* SiF3-OSn(OH)3 in water, before the bond indicated by the dash is attacked: ωB97M-V/SMD//B3LYP-D4 Si-O WBO (bond to leaving group) 0.87, intrinsic atomic orbital partial charge on the central silicon atom 2.13 e, partial charge on the leaving oxygen from intrinsic atomic orbital analysis -1.03 e, energy of the highest occupied molecular orbital -11.741 eV, LUMO energy (may be a diffuse state) -0.347 eV
* third intermediate in the aqueous cleavage of the Si-O bond of SiF3-OAl(OH)2(H2O) (a cluster model of a silicate of Al) by HF2⁻, 3 further explicit waters, etchant at 1 mol/L, associative path; at this point: adduct: ωB97M-V/SMD//B3LYP-D4 Si-O WBO (bond to leaving group) 0.44, intrinsic atomic orbital partial charge on the central silicon atom 2.01 e, partial charge on the leaving oxygen from intrinsic atomic orbital analysis -0.88 e
* second transition state in the aqueous cleavage of the Si-O bond of SiF3-OAl(OH)2(H2O) (a cluster model of a silicate of Al) by F⁻, 3 further explicit waters, etchant at 1 mol/L, associative path; at this point: H transfer: ωB97M-V/SMD//B3LYP-D4 Si-O WBO (bond to leaving group) 0.63, intrinsic atomic orbital partial charge on the central silicon atom 2.06 e, partial charge on the leaving oxygen from intrinsic atomic orbital analysis -0.94 e
* intermediate in the aqueous cleavage of the Si-O bond of Si(OH)3-OPO(OH)2 (a cluster model of phosphosilicate glass) by HF with H3PO4, 3 further explicit waters, etchant at 1 mol/L, its parts already together, associative path; at this point: adduct: ωB97M-V/SMD//B3LYP-D4 Si-O WBO (bond to leaving group) 0.49, intrinsic atomic orbital partial charge on the central silicon atom 1.93 e, partial charge on the leaving oxygen from intrinsic atomic orbital analysis -0.98 e, Wiberg bond order (WBO) of the new silicon–fluorine bond 0.51
* third transition state in the aqueous cleavage of the Si-O bond of SiF3-OSn(OH)3 (a cluster model of a silicate of Sn) by HF2⁻, 3 further explicit waters, etchant at 1 mol/L, associative path; at this point: Si-O forms and H transfer: ωB97M-V/SMD//B3LYP-D4 Si-O WBO (bond to leaving group) 0.60, intrinsic atomic orbital partial charge on the central silicon atom 2.05 e, partial charge on the leaving oxygen from intrinsic atomic orbital analysis -0.84 e, bond order (Wiberg) of the nascent Si–O bond 0.06
* first intermediate in the aqueous cleavage of the Si-O bond of Si(CH2CH2CF3)(OH)2-OSiH3 (a cluster model of a low-k film or a silane's monolayer) by HF with H3O⁺, 3 further explicit waters, etchant at 1 mol/L, its parts already together, associative path; at this point: adduct: ωB97M-V/SMD//B3LYP-D4 Si-O WBO (bond to leaving group) 0.72, intrinsic atomic orbital partial charge on the central silicon atom 1.83 e, partial charge on the leaving oxygen from intrinsic atomic orbital analysis -1.01 e, Wiberg bond order (WBO) of the new silicon–fluorine bond 0.51
* the intermediate in the aqueous cleavage of the Si-O bond of Si(OSiH3)3-OH (a cluster model of SiO2) by water (helped by acetic acid), 3 further explicit waters, etchant at 1 mol/L, associative path; at this point: adduct: ωB97M-V/SMD//B3LYP-D4 Si-O WBO (bond to leaving group) 0.68, intrinsic atomic orbital partial charge on the central silicon atom 1.87 e, partial charge on the leaving oxygen from intrinsic atomic orbital analysis -0.85 e
* first intermediate in the aqueous cleavage of the Si-O bond of SiF3-OAl(OH)2(H2O) (a cluster model of a silicate of Al) by OH⁻, 3 further explicit waters, etchant at 1 mol/L, associative path; at this point: adduct: ωB97M-V/SMD//B3LYP-D4 Si-O WBO (bond to leaving group) 0.81, intrinsic atomic orbital partial charge on the central silicon atom 2.02 e, partial charge on the leaving oxygen from intrinsic atomic orbital analysis -1.08 e
* the second transition state in the aqueous cleavage of the Si-O bond of Si(NH2)(OH)2-OSiH3 (a cluster model of silicon oxynitride) by HF with H3PO4, 3 further explicit waters, etchant at 1 mol/L, its parts already together, associative path; at this point: Si-O breaks and 2 H transfers: ωB97M-V/SMD//B3LYP-D4 Si-O WBO (bond to leaving group) 0.20, intrinsic atomic orbital partial charge on the central silicon atom 1.95 e, partial charge on the leaving oxygen from intrinsic atomic orbital analysis -0.88 e
* second intermediate in the aqueous cleavage of the Si-O bond of Si(OH)2F-OH by water (helped by H3PO4), 3 further explicit waters, etchant at 1 mol/L, associative path; at this point: adduct: ωB97M-V/SMD//B3LYP-D4 Si-O WBO (bond to leaving group) 0.65, intrinsic atomic orbital partial charge on the central silicon atom 1.92 e, partial charge on the leaving oxygen from intrinsic atomic orbital analysis -0.86 e
* third intermediate in the aqueous cleavage of the Si-O bond of SiF3-OAl(OH)3⁻ (a cluster model of a silicate of Al) by F⁻, 3 further explicit waters, etchant at 1 mol/L, associative path; at this point: adduct: ωB97M-V/SMD//B3LYP-D4 (remark: continuum solvation is poor at so high a charge) Si-O WBO (bond to leaving group) 0.41, intrinsic atomic orbital partial charge on the central silicon atom 1.97 e, partial charge on the leaving oxygen from intrinsic atomic orbital analysis -0.86 e
* the second transition state in the aqueous cleavage of the Si-O bond of Si(OSiH3)3-OSiH3 (a cluster model of SiO2) by HF with H3PO4, 3 further explicit waters, etchant at 1 mol/L, its parts already together, associative path; at this point: H transfer: ωB97M-V/SMD//B3LYP-D4 Si-O WBO (bond to leaving group) 0.45, intrinsic atomic orbital partial charge on the central silicon atom 1.90 e, partial charge on the leaving oxygen from intrinsic atomic orbital analysis -0.91 e